Calculated properties

## aminated (001)-oriented monoclinic HfO₂ with surface densities of 3.8 nm⁻² for bridging NH₂ and 3.8 nm⁻² for bridging OH, Cl atom (bonded to Mo) of intact adsorbed MoO2Cl2, adsorbed at an areal density of 0.95/nm²
r2SCAN ΔSCF on r2SCAN+rVV10 geometries results
remark: its lab check passed, but had no case like this; the surface is metastable, as it has a lower form
core-level Cl 2p3/2 binding energy (from the vacuum level of the adsorbate-free surface, calibrated to one measured line): 203.41 eV